DFT results

- the aqueous oxidation of the Ge-Si bond of Ge(SiH3)2(OH)-SiH3 (a cluster model of SiGe) by peracetic acid, 3 further explicit waters, etchant at 1 mol/L, multistep oxidation: PBE0-D3(BJ)/SMD//B3LYP-D4 (remark: this method missed its lab check; the vibrations don't confirm a saddle) Gibbs energy of the first transition state relative to the separated reactants (Si-O forms, 25 °C) 69.4 kJ/mol
- Si-O bond cleavage in SiH$_{3}$-OH by HF in aqueous solution, 3 further explicit waters, etchant at 1 mol/L, associative path: PBE0-D3(BJ)/SMD//B3LYP-D4 (remark: this method missed its lab check; in ωB97M-V/SMD it lies below a neighboring minimum, so is no barrier from that side) Gibbs energy of the first transition state relative to the separated reactants (Si-F forms and 2 H transfers, 25 °C) 50.1 kJ/mol, Gibbs energy of the second transition state relative to the separated reactants (2 H transfers, 25 °C) 47.2 kJ/mol
- cleavage of the Si–H bond in the Si(GeH$_{3}$)$_{2}$F–H cluster model of SiGe by OH⁻ in aqueous solution, 3 further explicit waters, etchant at 1 mol/L, associative path: LC-ωPBE-D3(BJ)/SMD//B3LYP-D4 (remark: this method missed its lab check; in ωB97M-V/SMD it lies below a neighboring minimum, so is no barrier from that side) Gibbs energy of the first transition state relative to the separated reactants (Si-O forms and 2 H transfers, 25 °C) 36.0 kJ/mol
- aqueous-phase reaction of H2O with Si(OH)$_{3}$-SiH$_{3}$ (Si cluster model) that breaks the Si-Si bond, 2 further explicit waters, in pure water, associative path: LC-ωPBE-D3(BJ)/SMD//B3LYP-D4 (remark: this method missed its lab check; in ωB97M-V/SMD it lies below a neighboring minimum, so is no barrier from that side) Gibbs energy of the first transition state relative to the separated reactants (Si-O forms and 2 H transfers, 25 °C) 95.0 kJ/mol, Gibbs energy of the second transition state relative to the separated reactants (H transfer, 25 °C) 91.6 kJ/mol, Gibbs energy of the fourth transition state relative to the separated reactants (H transfer, 25 °C) 97.4 kJ/mol
- hydrolytic Si–N scission by the acid H$_{3}$O⁺(aq) in a Si(NHSiH$_{3}$)$_{2}$(NH$_{2}$)-NH$_{2}$ cluster representing silicon nitride, 3 further explicit waters, etchant at 1 mol/L, associative path: LC-ωPBE-D3(BJ)/SMD//B3LYP-D4 (remark: this method missed its lab check; the vibrations don't confirm a saddle) Gibbs energy of the first transition state relative to the separated reactants (Si-O forms, 25 °C) 5.2 kJ/mol
- the aqueous cleavage of the Si-Si bond of SiH(OSiH3)2-SiH3 (a cluster model of silicon's native oxide) by HF2⁻, 3 further explicit waters, etchant at 1 mol/L, associative path: ωB97M-V/C-PCM//B3LYP-D4 (remark: this method missed its lab check; no saddle was found, so a constrained structure stands in for it) Gibbs energy of the first transition state relative to the separated reactants (Si-F forms and H transfer, 25 °C) 62.3 kJ/mol, Gibbs energy of the second transition state relative to the separated reactants (Si-Si breaks, 25 °C) 57.9 kJ/mol
- Si–O hydrolysis (cluster: Si(OH)$_{3}$-OSiH$_{3}$, model for: SiO$_{2}$, reagent and solvent: water), 3 further explicit waters, in pure water, associative path: LC-ωPBE-D3(BJ)/SMD//B3LYP-D4 (remark: this method missed its lab check; in ωB97M-V/SMD it lies below a neighboring minimum, so is no barrier from that side) Gibbs energy of the first transition state relative to the separated reactants (Si-O forms, 25 °C) 58.2 kJ/mol, Gibbs energy of the second transition state relative to the separated reactants (2 H transfers, 25 °C) 80.0 kJ/mol, Gibbs energy of the third transition state relative to the separated reactants (H transfer, 25 °C) 78.4 kJ/mol
- the aqueous oxidation of the Si-H bond of SiH(SiH3)2-H (a cluster model of silicon) by H2O2, 3 further explicit waters, etchant at 1 mol/L, multistep oxidation: ωB97M-V/SMD//B3LYP-D4 (remark: this method missed its lab check; in ωB97M-V/SMD it lies below a neighboring minimum, so is no barrier from that side) Gibbs energy of the first transition state relative to the separated reactants (Si-O forms and 2 H transfers, 25 °C) 108.8 kJ/mol
- B-O bond-breaking reaction in wet etching of borosilicate glass (modeled as a BF$_{2}$-OSi(OH)$_{3}$ cluster) by aqueous HF, 3 further explicit waters, etchant at 1 mol/L, associative path: ωB97M-V/SMD//B3LYP-D4 (remark: this method missed its lab check; in ωB97M-V/SMD it lies below a neighboring minimum, so is no barrier from that side) Gibbs energy of the first transition state relative to the separated reactants (B-F forms and H transfer, 25 °C) 11.2 kJ/mol
- aqueous-phase reaction of NH$_{2}$O⁻ with GeH$_{2}$(GeH$_{3}$)-GeH$_{3}$ (Ge cluster model) that breaks the Ge-Ge bond, 3 further explicit waters, etchant at 1 mol/L, direct path with no adduct: PBE0-D3(BJ)/SMD//B3LYP-D4 (remark: this method missed its lab check; no saddle was found, so a constrained structure stands in for it) Gibbs energy of the first transition state relative to the separated reactants (Ge-O forms and Ge-Ge breaks, 25 °C) 88.7 kJ/mol
- HF$_{2}$⁻-induced Si–Si bond breaking in water at a SiHF-Si edge position of the H-passivated Si10 cage mimicking Si(100), 3 further explicit waters, etchant at 1 mol/L, associative path: ωB97M-V/C-PCM//B3LYP-D4 (remark: this method missed its lab check; no saddle was found, so a constrained structure stands in for it) Gibbs energy of the first transition state relative to the separated reactants (Si-F forms, 25 °C) 53.4 kJ/mol
- Si-O bond breaking by NH$_{3}$ in the water-solvated Si(CH$_{3}$)$_{3}$-OSiH$_{3}$ cluster model of a low-permittivity organosilicate, 3 further explicit waters, etchant at 1 mol/L, associative path: LC-ωPBE-D3(BJ)/SMD//B3LYP-D4 (remark: this method missed its lab check; in ωB97M-V/SMD it lies below a neighboring minimum, so is no barrier from that side) Gibbs energy of the first transition state relative to the separated reactants (Si-N forms, 25 °C) 75.4 kJ/mol
- the aqueous cleavage of the Si-O bond of SiF3-OSi(OH)F2 (a cluster model of SiO2) by OH⁻, 3 further explicit waters, etchant at 1 mol/L, associative path: PBE0-D3(BJ)/SMD//B3LYP-D4 (remark: this method missed its lab check; no saddle was found, so a constrained structure stands in for it) Gibbs energy of the first transition state relative to the separated reactants (Si-O forms, 25 °C) -37.9 kJ/mol
- oxidative attack of peracetic acid on the Si–Ge bond of Si(GeH$_{3}$)$_{2}$F–GeH$_{3}$ (a cluster mimicking SiGe) in aqueous medium, 3 further explicit waters, etchant at 1 mol/L, multistep oxidation: ωB97M-V/SMD//B3LYP-D4 (remark: this method missed its lab check; in ωB97M-V/SMD it lies below a neighboring minimum, so is no barrier from that side) Gibbs energy of the first transition state relative to the separated reactants (Si-O forms and H transfer, 25 °C) 45.1 kJ/mol
- the aqueous oxidation of the Si-Ge bond of Si(OSiH3)(GeH3)2-GeH3 (a cluster model of SiGe under its native oxide) by H2O2, 3 further explicit waters, etchant at 1 mol/L, multistep oxidation: PBE0-D3(BJ)/SMD//B3LYP-D4 (remark: this method missed its lab check; in ωB97M-V/SMD it lies below a neighboring minimum, so is no barrier from that side) Gibbs energy of the first transition state relative to the separated reactants (Si-O forms and 2 H transfers, 25 °C) 80.0 kJ/mol
- the aqueous oxidation of the Si-Si bond of Si(SiH3)F2-SiH3 (a cluster model of silicon) by ClO⁻, 3 further explicit waters, etchant at 1 mol/L, multistep oxidation: r2SCAN-D4/SMD//B3LYP-D4 (remark: this method missed its lab check; no saddle was found, so a constrained structure stands in for it) Gibbs energy of the first transition state relative to the separated reactants (Si-O forms, 25 °C) 35.1 kJ/mol
- the aqueous cleavage of the Si-C bond of SiF3-CH3 (a cluster model of a low-k organosilicate) by F⁻, no further explicit waters, etchant at 1 mol/L, associative path: PBE0-D3(BJ)/SMD//B3LYP-D4 (remark: this method missed its lab check; no saddle was found, so a constrained structure stands in for it; in ωB97M-V/SMD it lies below a neighboring minimum, so is no barrier from that side; with so few waters the separated reactants lie too high, so the etchant seems too reactive) Gibbs energy of the first transition state relative to the separated reactants (Si-F forms, 25 °C) 17.3 kJ/mol
- aqueous cleavage of the Si-As bond of Si(OH)3-AsH2 (a cluster model of arsenic-doped silicon) by water, 3 further explicit waters, in pure water, associative path: PBE0-D3(BJ)/SMD//B3LYP-D4 (remark: this method missed its lab check; in ωB97M-V/SMD it lies below a neighboring minimum, so is no barrier from that side) Gibbs energy of the first transition state relative to the separated reactants (Si-O forms, 25 °C) 62.6 kJ/mol, Gibbs energy of the third transition state relative to the separated reactants (2 H transfers, 25 °C) 55.7 kJ/mol
- the aqueous cleavage of the Si-Si bond of Si(OH)3-SiH3 (a cluster model of silicon) by H3PO4, 3 further explicit waters, etchant at 1 mol/L, associative path: ωB97M-V/SMD//B3LYP-D4 (remark: this method missed its lab check; in ωB97M-V/SMD it lies below a neighboring minimum, so is no barrier from that side; the vibrations don't confirm a saddle) Gibbs energy of the first transition state relative to the separated reactants (Si-O forms, 25 °C) 53.4 kJ/mol
- Si–Cl bond cleavage in SiH$_{3}$-Cl by F⁻ in aqueous solution, 3 further explicit waters, etchant at 1 mol/L, associative path: LC-ωPBE-D3(BJ)/SMD//B3LYP-D4 (remark: this method missed its lab check; no saddle was found, so a constrained structure stands in for it; in ωB97M-V/SMD it lies below a neighboring minimum, so is no barrier from that side) Gibbs energy of the first transition state relative to the separated reactants (Si-F forms, 25 °C) 28.8 kJ/mol
- aqueous reaction Si(CH$_{3}$)(OH)$_{2}$-OSiH$_{3}$ + H2O (Si–O cleavage, low-k organosilicate cluster model), 3 further explicit waters, in pure water, associative path: r2SCAN-D4/SMD//B3LYP-D4 (remark: this method missed its lab check; in ωB97M-V/SMD it lies below a neighboring minimum, so is no barrier from that side) Gibbs energy of the first transition state relative to the separated reactants (Si-O forms and 2 H transfers, 25 °C) 85.6 kJ/mol, Gibbs energy of the second transition state relative to the separated reactants (Si-O breaks and H transfer, 25 °C) 89.8 kJ/mol
- aqueous Zr–N bond cleavage by H$_{2}$O$_{2}$ (O–O bond intact) in the Zr(OH)$_{3}$-NHZr(OH)$_{3}$ cluster model of an oxidized zirconium nitride surface, 3 further explicit waters, etchant at 1 mol/L, a path on which the metal first binds the new group: LC-ωPBE-D3(BJ)/SMD//B3LYP-D4 (remark: this method missed its lab check; no saddle was found, so a constrained structure stands in for it; includes the metal's uptake of water; the metal may hold too few waters; forms with a further bridge, which can be much lower, were left out) Gibbs energy of the first transition state relative to the separated reactants (Zr-O forms, 25 °C) -107.4 kJ/mol, Gibbs energy of the fourth transition state relative to the separated reactants (Zr-N breaks, 25 °C) -99.8 kJ/mol
- aqueous cleavage of the Si-O bond of Si(C2H5)(OH)2-OSiH3 (a cluster model of a low-k film or a silane's monolayer) by HF, 3 further explicit waters, etchant at 1 mol/L, associative path: ωB97M-V/C-PCM//B3LYP-D4 (remark: this method missed its lab check; in ωB97M-V/SMD it lies below a neighboring minimum, so is no barrier from that side) Gibbs energy of the first transition state relative to the separated reactants (Si-F forms and H transfer, 25 °C) 73.2 kJ/mol, Gibbs energy of the second transition state relative to the separated reactants (H transfer, 25 °C) 55.0 kJ/mol, Gibbs energy of the third transition state relative to the separated reactants (Si-O breaks, 25 °C) 43.4 kJ/mol
- aqueous-phase reaction of OH⁻ with Ge(GeH$_{3}$)F$_{2}$-GeH$_{3}$ (Ge cluster model) that breaks the Ge-Ge bond, 3 further explicit waters, etchant at 1 mol/L, associative path: r2SCAN-D4/SMD//B3LYP-D4 (remark: this method missed its lab check; no saddle was found, so a constrained structure stands in for it; in ωB97M-V/SMD it lies below a neighboring minimum, so is no barrier from that side) Gibbs energy of the first transition state relative to the separated reactants (Ge-O forms, 25 °C) 25.9 kJ/mol
- Ga–N bond cleavage in Ga(OH)$_{2}$(H$_{2}$O)-NHGa(OH)$_{2}$(H$_{2}$O) (a cluster model of GaN) by H$_{2}$SO$_{4}$ in aqueous solution, 3 further explicit waters, etchant at 1 mol/L, its parts already together, a path on which the metal first binds the new group: PBE0-D3(BJ)/SMD//B3LYP-D4 (remark: this method missed its lab check; the vibrations don't confirm a saddle; includes the metal's uptake of water; the metal may hold too few waters; forms with a further bridge, which can be much lower, were left out) Gibbs energy of the first transition state relative to the separated reactants (Ga-O forms and H transfer, 25 °C) -36.6 kJ/mol
- Si–Si bond oxidation by H$_{2}$O$_{2}$ in water (SiH$_{2}$(OH)-Si(SiH$_{3}$)$_{2}$GeH$_{3}$ cluster model of SiGe), 3 further explicit waters, etchant at 1 mol/L, multistep oxidation: PBE0-D3(BJ)/SMD//B3LYP-D4 (remark: this method missed its lab check; in ωB97M-V/SMD it lies below a neighboring minimum, so is no barrier from that side) Gibbs energy of the first transition state relative to the separated reactants (Si-O forms and H transfer, 25 °C) 64.5 kJ/mol, Gibbs energy of the second transition state relative to the separated reactants (H transfer, 25 °C) 69.4 kJ/mol
- aqueous cleavage of the Si-O bond of SiH3-OSiH3 (a cluster model of hydrogen silsesquioxane) by acid hydrolysis with H3O⁺, 3 further explicit waters, etchant at 1 mol/L, associative path: PBE0-D3(BJ)/SMD//B3LYP-D4 (remark: this method missed its lab check; no saddle was found, so a constrained structure stands in for it; in ωB97M-V/SMD it lies below a neighboring minimum, so is no barrier from that side; probably too high, as the hydronium must stay beside the bond) Gibbs energy of the first transition state relative to the separated reactants (Si-O forms, 25 °C) 70.1 kJ/mol
- the aqueous cleavage of the Si-O bond of Si(OSiH3)3-OSiH3 (a cluster model of SiO2) by H3PO4, 3 further explicit waters, etchant at 1 mol/L, associative path: LC-ωPBE-D3(BJ)/SMD//B3LYP-D4 (remark: this method missed its lab check; in ωB97M-V/SMD it lies below a neighboring minimum, so is no barrier from that side) Gibbs energy of the first transition state relative to the separated reactants (Si-O forms, 25 °C) 62.7 kJ/mol, Gibbs energy of the third transition state relative to the separated reactants (Si-O breaks, 25 °C) 75.1 kJ/mol
- the aqueous oxidation of the Ge-H bond of GeH(SiH3)(OH)-H (a cluster model of SiGe) by HO2⁻, 3 further explicit waters, etchant at 1 mol/L, multistep oxidation: r2SCAN-D4/SMD//B3LYP-D4 (remark: this method missed its lab check; no saddle was found, so a constrained structure stands in for it) Gibbs energy of the first transition state relative to the separated reactants (Ge-O forms, 25 °C) 19.6 kJ/mol
- aqueous-phase reaction Ge(GeH$_{3}$)(SiH$_{3}$)(OH)-GeH$_{3}$ + HF$_{2}$⁻ (Ge–Ge cleavage, SiGe cluster model), 3 further explicit waters, etchant at 1 mol/L, direct path with no adduct: r2SCAN-D4/SMD//B3LYP-D4 (remark: this method missed its lab check; no saddle was found, so a constrained structure stands in for it) Gibbs energy of the first transition state relative to the separated reactants (Ge-F forms and Ge-Ge breaks, 25 °C) 120.9 kJ/mol
- Si–Br bond rupture by F⁻(aq) in the post-halogen-etch silicon model cluster SiH$_{2}$(SiH$_{3}$)–Br, 3 further explicit waters, etchant at 1 mol/L, associative path: LC-ωPBE-D3(BJ)/SMD//B3LYP-D4 (remark: this method missed its lab check; no saddle was found, so a constrained structure stands in for it) Gibbs energy of the first transition state relative to the separated reactants (Si-F forms, 25 °C) 31.8 kJ/mol, Gibbs energy of the second transition state relative to the separated reactants (Si-Br breaks, 25 °C) 2.1 kJ/mol
- H$_{3}$PO$_{4}$-mediated Si–N bond cleavage in the SiF$_{3}$-NH$_{2}$ cluster model of SiN_x in water, 3 further explicit waters, etchant at 1 mol/L, associative path: r2SCAN-D4/SMD//B3LYP-D4 (remark: this method missed its lab check; no saddle was found, so a constrained structure stands in for it) Gibbs energy of the first transition state relative to the separated reactants (Si-O forms, 25 °C) 23.9 kJ/mol